Calculated properties

Compound & Symmetry & Theory & Remark & Result \\
\hline
tetragonal CdCuAgSiSe₄ & I4̄ & DD-RSH-CAM with spin-orbit coupling & - & calculated band-gap energy 1.8 eV \\
orthorhombic francium oxide & Pnma & r2SCAN+rVV10 & - & cell volume per atom 33 Å³/atom \\
monoclinic Sr₃NaSbO₆(110) slab & C2/c & DFT-r2SCAN & may be polar & γ_surf 0.9 J/m² \\
Sc5SbTe5 & C2/m & r2SCAN+rVV10 & - & shear modulus of elasticity 38 GPa; Young's modulus (Y) 94 GPa \\
monoclinic AlMgSbTe & Pc & r2SCAN+rVV10 & - & magnetization M 0.0 μB/atom \\
hexagonal Ti₃Si₂ & P6₃22 & DFT-r2SCAN & - & formation energy from the elements -0.8 eV atom⁻¹ \\
triclinic CH₃NH₃TlGe₂Cl₆ & P1 & r2SCAN+rVV10 & - & cell volume per atom 19 Å³/atom \\
monoclinic MgHo₂GeO₆ & P2₁/c & DFT-HSE06 & - & ρ 8.05 g/cm^3; energy relative to the most stable decomposition products 9 meV/atom \\
monoclinic WTaNaO₆ & Cc & DFT-r2SCAN & - & stabilization energy due to electron self-trapping 0.97 eV; electron polaron level depth (E_CBM − ε_pol) 2.13 eV; self-trapping energy EST of an electron polaron on a metal or metalloid atom 0.97 eV \\
rhombohedral GaPt₃Ca₂ & R3̄m & DFT-r2SCAN & - & magnetization M 0.0 μB/atom \\
tetragonal Zr₂Zn₂Bi₂Ba₃Na₂O₇ & I4/mmm & DFT-r2SCAN & - & weighted surface energy γ̄ (Wulff shape) 0.53 J/m²; surface area fraction of the dominant form on the equilibrium crystal shape 47 %; flatness of the equilibrium crystal habit 1.84; elongation of the crystal's equilibrium form 1; sphericity (Wulff construction) 0.84; 5 nm particle formation energy -2.286 eV atom⁻¹ \\
orthorhombic dilithium imide & Pnma & DFT-HSE06 & - & magnetization M 0.0 μB/atom \\